Computed values

amorphous In-Zn mixed oxide with a molar In-to-Zn ratio of 1:3, O atom (bonded to 2 In and 2 Zn; 3.07 Å from the defect) at interstitial H (charge -1; as a hydroxyl; nearest metals Zn at 2.6 Å, In at 2.7 Å, In at 2.8 Å, Zn at 2.9 Å and Zn at 2.9 Å); r2SCAN (remark: such values missed their lab check; a learned potential made the glass; it may ionize in a larger cell; metals trap two of the electrons, and in HSE06 such forms are almost never as stable as charge +1; the sign means little, as η is near 1); electric quadrupole coupling constant C_Q of the O-17 nucleus: 2.08 MHz; electric-field-gradient (EFG) asymmetry η: 0.92
polar orthorhombic (Pca21) Hf₀.₅Zr₀.₅O₂ with La on 6.25% of the cation sites and compensating vacancies on 1.56% of the O sites, (111) film, +1% biaxial strain, Hf₁₅Zr₁₅La₂O₆₃ SQS cell, homogeneous polarization switching via the tetragonal phase; r²SCAN+rVV10 (remark: this method missed its lab check; the tetragonal structure is no minimum here, so the path may pass by others; real films switch at far lower fields); homogeneous-switching coercive field from the path's steepest slope, forward: 10.1 MV/cm; intrinsic coercive field from max. dE/dP along the path, backward switching: 6.5 MV/cm
zinc-blende Si₀.₅Ge₀.₅ [F4̄3m, No. 216], Zn at the Si position (Zn_Si), ordered alloy, lowest-energy configuration for each charge state; HSE06 (remark: not checked against measurements); change in defect formation energy at -1.5% volumetric strain under hydrostatic deformation, charge state -1, Fermi level at the VBM: 29 meV; change in defect formation energy at +1.5% volumetric strain under hydrostatic deformation, charge state -1, Fermi level at the VBM: -32 meV; formation energy relative to the unstrained crystal at -2% biaxial strain in the (001) plane, most stable orientation, defect charge -1, Fermi energy at the valence band edge: -130 meV; formation energy relative to the unstrained crystal at +2% biaxial strain in the (001) plane, most stable orientation, defect charge -1, Fermi energy at the valence band edge: -304 meV; change in defect formation energy at -1% strain under uniaxial stress along [110] for charge state -1, most favorable orientation, Fermi level at the VBM: -106 meV; change in defect formation energy at +1% strain under uniaxial stress along [110] for charge state -1, most favorable orientation, Fermi level at the VBM: -80 meV
solid Cu(thd)2, molecular crystal, SG P21/c, 2 f.u./primitive cell; PBE0-D4//rev-vdW-DF2 (remark: the same calculation in rev-vdW-DF2 missed its lab check on differences between like compounds); vibrationless sublimation energy Δ_subE at 0 K: 127.7 kJ mol⁻¹; heat of sublimation at 298 K: 124.4 kJ mol⁻¹; D4 term of the sublimation energy excluding zero-point and thermal effects: 144.4 kJ mol⁻¹
V_O point defect at the 180° DW on (100) in o-Hf₀.₅Zr₀.₅O₂ (Pca2_1), with the tetragonal pattern reversed and the polar layers in register, cations ordered in planes that alternate along c, charge 0, defect at (0.25, 0.75, 0.25) of the non-polar parent's cell, 3-fold O site, one defect per 51 Å² of wall, wall moving with oxygen crossing the cation plane; r²SCAN on r²SCAN+rVV10 geometries (remark: not checked against measurements); activation energy for motion of an equal area of pristine domain wall: 0.105 eV
W on In's site near the interface of amorphous HfO2 on amorphous In3GaZn2O8, 1.3 Å into the amorphous In3GaZn2O8 from interface 1; TASK (remark: one site in one model; the glass itself may hold the carrier; includes a wider rearrangement of the stack; the same calculation in HSE06 missed its lab check); +3/+1 CTL referenced to the VBM of amorphous In₃GaZn₂O₈: 1.62 eV; +1/0 CTL referenced to the VBM of amorphous In₃GaZn₂O₈: 2.02 eV
reaction Ir(CH2CHCH2)3(g) + 21/2 H2(g) → Ir(s) + 9 CH4(g); ωB97M-V with measured sublimation enthalpies (remark: this method missed its lab check); ΔHr at 298 K: -9.95 eV
am-InGaZnO₄, In atom (neighbours O at 2.07, 2.23, 2.23, 2.23 and 2.25 Å; H at 1.87 Å; nearest metal Ga at 3.02 Å; 1.87 Å from the defect) at interstitial H (charge -1; as H on metal; nearest metals Ga at 1.9 Å, In at 1.9 Å, Ga at 3.2 Å, Ga at 3.2 Å and Ga at 3.4 Å); HSE06 ΔSCF on r²SCAN geometries (remark: not checked against measurements; a learned potential made the glass; usually not the lowest form at this charge; includes a lasting rearrangement of the glass; without the cell's charged background, about 0.2 eV higher per unit of positive charge); EB(In 3d) − ⟨EB(In 3d, defect-free film)⟩: -0.02 eV
clean (111) surface of bixbyite Y₂O₃, reaction Y* + 3 HCl(g) + CO(g) → Y vacancy holding 3 H + YCl3(CO)(g) at a top Y atom (originally bonded to 5 O), 1.94 nm² supercell; rev-vdW-DF2//r²SCAN+rVV10 (remark: not checked against measurements); overall reaction energy per removed atom: -0.71 eV
shorted capacitor of wurtzite Al0.67Sc0.33N (0001) on Ti-ended TiN(111) and under Al(111), 8 cation planes thick, ordered alloy with zigzag chains of the rarer cation, rock-salt TiN and fcc Al strained to fit the film, abrupt single-domain model; LDA on r²SCAN+rVV10 geometries (remark: not checked against measurements; the bottom electrode is strained by up to 5.6%; an electrode reconstructed); change in mean electron barrier of both interfaces on polarization reversal (Pup − P_down): -0.55 eV; energy difference between polarization states (up minus down): -0.81 J/m2
amorphous In-Ga-Zn oxide (In:Ga:Zn = 2:2:1), O atom (bonded to 1 In and 3 Ga; to 3 Ga without the defect; 3.69 Å from the defect) at interstitial H (charge -1; as H on metal; nearest metals Ga at 1.6 Å, In at 1.9 Å, Ga at 2.7 Å, Zn at 3.1 Å and Ga at 3.2 Å); r2SCAN (remark: not checked against measurements; a learned potential made the glass; usually not the lowest form at this charge; without the cell's charged background, about 0.2 eV higher per unit of positive charge; with the core hole its sign may differ); initial-state O 1s core-level binding energy shift relative to the O average in the defect-free film: -0.31 eV; initial-state O 1s core-level shift (CLS) from the same atom's binding energy in the pristine structure: -0.09 eV
Ge(111) surface with each topmost Ge atom bonded to one H atom, etch step (*Ge)SiI3 + HF(g) + H2O(g) → *GeH + H2O(g) + SiI3F(g) (HF breaking the last Si-Ge back bond, with H2O as the proton's relay), cell area 1.25 nm²; rev-vdW-DF2//r²SCAN+rVV10 (remark: not checked against measurements); total adsorption energy of the two co-adsorbed reactants (negative for exothermic adsorption): -0.79 eV; E_rxn (non-interacting products minus non-interacting reactants): -0.42 eV; reaction energy before product desorption (relative to isolated reactants): -0.97 eV; total desorption energy of the two gaseous products: 0.54 eV
third transition state in the aqueous cleavage of the Si-N bond of Si(NH2)3-NHSi(NH2)3 (a cluster model of silicon nitride) by acid hydrolysis with H3O⁺, 3 further explicit waters, etchant at 1 mol/L, associative path; at this point: H transfer; ωB97M-V/SMD//B3LYP-D4; WBI(Si–N_leaving): 0.74; central Si atomic charge (IAO): 1.73 e; leaving-nitrogen IAO charge: -1.19 e
clean Mo(110), reaction MoO2Cl2 → MoOCl2* + O* at a full inhibitor layer of butanoic acid (bound by nPrCOOH → C4H7O* + O* + ½ H2; 3.9 per nm²), surface cell area 1.54 nm²; r²SCAN+rVV10 (remark: not checked against measurements; a lower path may exist; the inhibitors move aside, over an unknown barrier; the top may be a constrained point on the way into the layer); energy of the transition state with respect to the separated reactants: -0.36 eV; ΔETS = ETS(with inhibitor) − ETS(without inhibitor), best site on each surface: 4.80 eV
a regular Zn-O bond near the interface of amorphous Al2O3 on amorphous InGaZn4O7, 0.1 Å into the amorphous InGaZn4O7 from interface 2, total charge 0, reaction: Zn-O + H2O → Zn-OH + H-O; r²SCAN+rVV10 (remark: one path at one site in one model; the bonds that change differ from those named; an end point may not be fully relaxed; the path dips below its end; not checked against measurements); reaction energy (negative = exothermic): 0.48 eV
wurtzite GaN [P63mc], Al on Ga's site next to interstitial F, charge -1, atom: N with 3 Ga at 1.91 to 2.01 Å, 1 Al at 1.96 Å and 1 F at 2.36 Å, 2.0 Å from the defect; r2SCAN; ground-state Bader charge of N: -1.78 e; N Bader charge variation ΔQ with respect to the perfect lattice: -0.17 e
AuCd-type MoPt, crystal structure from r2SCAN, cell edges b, a, c in order of increasing length; HSE06; Fermi velocity averaged over the Fermi surface: 7.26 ×10⁵ m/s
4-layer-thick MoS₂ film with an AbA/CaC/AbA/BaB layer sequence, sites labeled bottom to top, uppercase for anions and lowercase for cations; LDA (remark: not checked against measurements); interlayer gap d between layers 1 and 2 from the bottom, measured between facing atomic planes: 2.895 Å; interlayer gap d between layers 2 and 3 from the bottom, measured between facing atomic planes: 2.897 Å; interlayer gap d between layers 3 and 4 from the bottom, measured between facing atomic planes: 2.926 Å
Ru(0001) surface with a monolayer of hydrogen adsorbed at fcc hollow sites, C atom (bonded to 2 C, and to 2 Ru of the surface) of intact adsorbed 3-hexyne, areal coverage of 0.99 per square nanometer; r²SCAN ΔSCF on r²SCAN+rVV10 geometries (remark: not checked against measurements; at best metastable, as a reacted form is lower; a bond of the surface opens); core-level C 1s binding-energy shift (relative to C bonded to 2 C in gaseous hexyne, after adding the adsorbate-free surface's work function): -1.07 eV; initial-state part of the C 1s shift (relative to C bonded to 2 C in gaseous hexyne, after adding the adsorbate-free surface's work function): 2.48 eV; final-state (screening) part of the C 1s shift (relative to C bonded to 2 C in gaseous hexyne, after adding the adsorbate-free surface's work function): -3.55 eV
polar orthorhombic (Pca21) Hf₀.₅Zr₀.₅O₂ with Gd on 6.25% of the cation sites and compensating vacancies on 1.56% of the O sites, epitaxial constraint: polar phase (001), biaxial strain -3%, orientation of lowest energy for this phase, 1 SQS, Hf₁₅Zr₁₅Gd₂O₆₃; r²SCAN+rVV10 (remark: not checked against measurements); film energy relative to the polar orthorhombic phase (Pca2_1) film: -61.9 meV per formula unit
polar orthorhombic (Pca21) Hf0.5Zr0.5O2 with Y on 6.25% of the cation sites, Ga on 6.25% of the cation sites and compensating vacancies on 3.12% of the O sites, stress-free, one quasi-random Hf14Zr14Y2Ga2O62 cell, single domain, axis 1 the long one and 3 along the polarization as counted from fluorite; LDA (remark: not checked against measurements); 33 component of the piezoelectric strain tensor d: -0.6 pm/V; 31 component of the piezoelectric strain tensor d: 10.0 pm/V; 32 component of the piezoelectric strain tensor d: -10.1 pm/V; 15 component of the piezoelectric strain tensor d: 4.6 pm/V; 24 component of the piezoelectric strain tensor d: 12.1 pm/V; clamped-film piezoelectric coefficient d33,f along c: -1.40 pm/V
Zr₂Si [I4/mcm, No. 140], zirconium-on-silicon-site plus silicon monovacancy pair; PBEsol (remark: the same calculation in r2SCAN missed its lab check on diffusion in compounds); c-axis migration barrier: 2.23 eV; c-axis diffusion activation energy Q, E_f + Em, stoichiometric composition at 300 °C: 7.14 eV; migration barrier along the c axis relative to the lowest metastable state on the path: 1.70 eV
anatase TiO2 with 1 Ca for Ti and 2 F for O in 8 formula units, lowest arrangement found, stress-free, space group P-42m; PBEsol (remark: not checked against measurements); minimum Γ-point optical phonon wavenumber (24-atom cell, without LO/TO splitting): 62 cm^-1; highest optic-mode wavenumber at the Brillouin-zone centre (cell of 24 atoms, LO–TO splitting omitted): 833 cm^-1
a-Al₂O₃ (7.2 OH/nm²), reaction O-H* + MoO2Br2 → O-MoO2Br* + HBr at a full inhibitor layer of (dimethylamino)trimethylsilane (bound by SiMe3(NMe2) + H* → SiC3H9* + C2H7N; 2.7 per nm²), less one molecule per cell,, surface cell area 1.11 nm²; ωB97M-V//r²SCAN+rVV10 (remark: not checked against measurements; one patch of a glass that a learned potential made; the slab has a lower form); energy of the transition state with respect to the separated reactants: -0.68 eV; activation barrier from the adsorbed state: 0.75 eV; ΔETS = ETS(with inhibitor) − ETS(without inhibitor), best site on each surface: 0.25 eV; final-state energy with products adsorbed, relative to reactants at infinite separation: -0.99 eV; reaction energy to the fully separated products, referenced to the separated reactants: -0.55 eV
Si(100)-(2×1), with one H on each dimer atom, O atom (in Cl2HMoO; bonded to Mo) of reacted MoO2Cl2 (split into Cl2HMoO (with H from the slab, on Si) and O (on Si)), coverage 0.85 per nm²; PBEsol ΔSCF on r²SCAN+rVV10 geometries (remark: its lab check passed, but had no case like this; other products may be lower; less sure, as electrons probably drifted into a level that the hole pulls down); EB(O 1s) (adsorbate-free surface E_vac = 0, calibrated to one experimental line): 535.94 eV
the reaction CH4* → CH3* + H* on Co(0001); RPBE//rev-vdW-DF2; Ea from the adsorbed reactant: 1.27 eV; transition-state energy relative to the gas-phase reactant: 1.33 eV
amorphous In-Ga-Zn-O (In:Ga:Zn = 1:3:6), O atom (bonded to 1 In, 1 Ga and 2 Zn; 3.20 Å from the defect) at an O vacancy holding one H (charge -1; as H on metal; the missing O was bonded to 1 In, 1 Ga and 1 Zn; nearest metals Ga at 2.1 Å, Zn at 2.3 Å, Zn at 3.1 Å, In at 3.4 Å and Zn at 3.5 Å); r2SCAN (remark: such values missed their lab check; a learned potential made the glass; it may ionize in a larger cell; metals trap two of the electrons, and in HSE06 such forms are almost never as stable as charge +1); electric quadrupole coupling constant C_Q of the O-17 nucleus: 4.19 MHz; electric-field-gradient (EFG) asymmetry η: 0.14
W_Se in freestanding 1L WSe₂ (2H phase, biaxial strain ε = +4%); r²SCAN+rVV10 (remark: such values missed their lab check); acceptor ionization energy (0/−1): 1.19 eV; (0/−1) acceptor level below the conduction band: -0.08 eV; (0/-1) transition level referenced to vacuum: -4.21 eV
clean (010) face of orthorhombic NiSi (Pnma, shortest axis b), surface Ni atom (bonded to H and 4 Si, and to Al of the adsorbate; 0.1 Å above the adsorbate-free surface's top heavy atom) beside reacted AlH3(NMe3) (split into C3H11AlN (on Ni and Si) and H (on Si)), areal coverage of 0.89 per square nanometer; r²SCAN ΔSCF on r²SCAN+rVV10 geometries (remark: its lab check passed, but had no case like this; the thin slab distorts; the surface is metastable, as it has a lower form; its calibration, in a metal, may not carry over; other products may be lower); binding energy Eb of the nickel 2p3/2 level with respect to the Fermi energy after calibration to one experimental line: 853.57 eV
the gas-phase reaction ZnCl(StBu) → ZnCl + StBu; a collision-limit estimate on CCSD(T)//PBE0-D3(BJ) (remark: not checked against measurements); maximum possible log10 k∞ at 200 °C, k∞ in s⁻¹: -19.7; maximum possible log10 k∞ at 300 °C, k∞ in s⁻¹: -13.0; maximum possible log10 k∞ at 400 °C, k∞ in s⁻¹: -8.3
gas-phase negative ion formation via e⁻ + RuH₂Cl₂ → RuHCl₂⁻ + H; PBE0-D3(BJ)//ωB97X-D3(BJ) (remark: not checked against measurements); 0 K thermochemical limit for the reaction: -0.08 eV
low-cristobalite SiO₂(101) with surface Si–CH₃ species at an areal density of 4.9 nm⁻², O atom (in C5H8O2; bonded to C, and to Si of the surface; accepting an H bond from O) of reacted acetylacetone (enol) (turned into C6H11O2 (with CH3 from the slab, on Si)), areal coverage of 0.61 per square nanometer; r²SCAN on r²SCAN+rVV10 geometries (remark: other products may be lower); ground-state Bader charge of O: -1.39 e; final-state partial charge on O from Bader analysis, including the charge of the core hole: -0.80 e; Bader electrons gained by the adsorbate upon core-hole creation (overestimates the charge transfer): 0.31